formula, functional, remark, result
a single Nb adatom on Au(111), transition-state theory on RPBE with r²SCAN+rVV10's prefactor, "the same calculation in r2SCAN+rVV10 missed its lab check on barriers; the adatom is metastable, as it's lower once it enters or rearranges the surface; the prefactor is assumed, and may be tenfold off; only a scale, as the barrier is under 3 kT", rate per path of exchange with a surface atom (100 °C) 2.1e+11 s⁻¹; rate per path of exchange with a surface atom (250 °C) 4.7e+11 s⁻¹; rate per path of exchange with a surface atom (400 °C) 7.3e+11 s⁻¹
single W adatom on the Zr(0001) surface, transition-state theory on r²SCAN+rVV10 with PBEsol's prefactor, "this method missed its lab check on barriers; the program warned about an electronic state; functionals disagree on its spin; the slab's magnetism may be an artefact; the prefactor is assumed, and may be tenfold off", rate per path of exchange with a surface atom (25 °C) 44000 s⁻¹; rate per path of exchange with a surface atom (100 °C) 1.5e+06 s⁻¹; rate per path of exchange with a surface atom (250 °C) 8.2e+07 s⁻¹; rate per path of exchange with a surface atom (400 °C) 7.6e+08 s⁻¹
a single Pt adatom on Cu(100) under 3% of biaxial tension, transition-state theory on RPBE with r²SCAN+rVV10's prefactor, "not checked against measurements; the prefactor is assumed, and may be tenfold off", rate per path of exchange with a surface atom (25 °C) 53000 s⁻¹; rate per path of exchange with a surface atom (100 °C) 1.9e+06 s⁻¹; rate per path of exchange with a surface atom (250 °C) 1.1e+08 s⁻¹; rate per path of exchange with a surface atom (400 °C) 1e+09 s⁻¹
single Fe adatom on the Pt(100) surface, transition-state theory on PBEsol with r²SCAN+rVV10's prefactor, "the same calculation in r2SCAN+rVV10 missed its lab check on barriers; the prefactor is assumed, and may be tenfold off", rate per path of exchange with a surface atom (25 °C) 5.0 s⁻¹; rate per path of exchange with a surface atom (100 °C) 1300 s⁻¹; rate per path of exchange with a surface atom (250 °C) 690000 s⁻¹; rate per path of exchange with a surface atom (400 °C) 2.3e+07 s⁻¹
single W atom adsorbed on Al(111) at a biaxial strain of −1.5%, transition-state theory on PBEsol, "not checked against measurements; the adatom is metastable, as it's lower once it enters or rearranges the surface; the prefactor is assumed, and may be tenfold off", rate per path of exchange with a surface atom (25 °C) 53 s⁻¹; rate per path of exchange with a surface atom (100 °C) 11000 s⁻¹; rate per path of exchange with a surface atom (250 °C) 5.3e+06 s⁻¹; rate per path of exchange with a surface atom (400 °C) 1.8e+08 s⁻¹
single Co adatom on Mo(110) with 0.25 ML Zn substituted into the top layer, transition-state theory on r²SCAN+rVV10, "not checked against measurements; the added element's arrangement is assumed; the prefactor is assumed, and may be tenfold off", rate per path of exchange with a surface atom (25 °C) 0.12 s⁻¹; rate per path of exchange with a surface atom (100 °C) 55 s⁻¹; rate per path of exchange with a surface atom (250 °C) 61000 s⁻¹; rate per path of exchange with a surface atom (400 °C) 3e+06 s⁻¹
single Y adatom on the Fe(100) surface, transition-state theory on r²SCAN+rVV10 with RPBE's prefactor, "this method missed its lab check on barriers; the prefactor is assumed, and may be tenfold off", rate per path of exchange with a surface atom (25 °C) 0.0093 s⁻¹; rate per path of exchange with a surface atom (100 °C) 7.1 s⁻¹; rate per path of exchange with a surface atom (250 °C) 14000 s⁻¹; rate per path of exchange with a surface atom (400 °C) 910000 s⁻¹
single Rh adatom on the Ag(100) surface, transition-state theory on r²SCAN+rVV10, "this method missed its lab check on barriers; the prefactor is assumed, and may be tenfold off", rate per path of exchange with a surface atom (25 °C) 6300 s⁻¹; rate per path of exchange with a surface atom (100 °C) 360000 s⁻¹; rate per path of exchange with a surface atom (250 °C) 3.5e+07 s⁻¹; rate per path of exchange with a surface atom (400 °C) 4.5e+08 s⁻¹
single Pt adatom on the Ni(100) surface, transition-state theory on RPBE, "the same calculation in r2SCAN+rVV10 missed its lab check on barriers; the prefactor is assumed, and may be tenfold off", rate per path of exchange with a surface atom (25 °C) 2.4e-06 s⁻¹; rate per path of exchange with a surface atom (100 °C) 0.0098 s⁻¹; rate per path of exchange with a surface atom (250 °C) 130 s⁻¹; rate per path of exchange with a surface atom (400 °C) 25000 s⁻¹
a single Mg adatom on Rh(110), transition-state theory on PBEsol, "the same calculation in r2SCAN+rVV10 missed its lab check on barriers; the prefactor is assumed, and may be tenfold off", rate per path of exchange with a surface atom (25 °C) 0.00050 s⁻¹; rate per path of exchange with a surface atom (100 °C) 0.73 s⁻¹; rate per path of exchange with a surface atom (250 °C) 2900 s⁻¹; rate per path of exchange with a surface atom (400 °C) 290000 s⁻¹
single Co adatom on the Zn(0001) surface, transition-state theory on PBEsol with r²SCAN+rVV10's prefactor, "the same calculation in r2SCAN+rVV10 missed its lab check on barriers; the adatom is metastable, as it's lower once it enters or rearranges the surface; functionals disagree on its spin; the prefactor is assumed, and may be tenfold off", rate per path of exchange with a surface atom (25 °C) 92 s⁻¹; rate per path of exchange with a surface atom (100 °C) 12000 s⁻¹; rate per path of exchange with a surface atom (250 °C) 3.1e+06 s⁻¹; rate per path of exchange with a surface atom (400 °C) 6.8e+07 s⁻¹